Within LAK on r2SCAN geometries, a Ga atom (bonded to 4 O; 3.58 Å from the defect) at an O vacancy holding one H (charge +1; as H on metal; the missing O was bonded to 1 In, 1 Ga and 1 Zn; nearest metals Ga at 2.0 Å, In at 2.1 Å, Zn at 2.7 Å, In at 3.1 Å and Ga at 3.4 Å) in amorphous InGaZnO4 generated with a cooling rate of 270 K/ps (remark: such values missed their lab check; a learned potential made the glass) is found to have a ⁷¹Ga quadrupole coupling constant (C_Q) of 11.9 MHz.

A Ga atom (bonded to 5 O; to 6 O without the defect; 2.58 Å from the defect) at an O vacancy (charge +2; the missing O was bonded to 4 Ga; nearest metals Ga at 1.9 Å, Ga at 2.1 Å, Ga at 2.4 Å, Ga at 2.6 Å and Ga at 3.1 Å) in amorphous Ga2O3 (a-Ga2O3) was studied in LAK on r2SCAN geometries (remark: such values missed their lab check; a learned potential made the glass), where its ⁷¹Ga quadrupole coupling constant (C_Q) equals 16.9 MHz.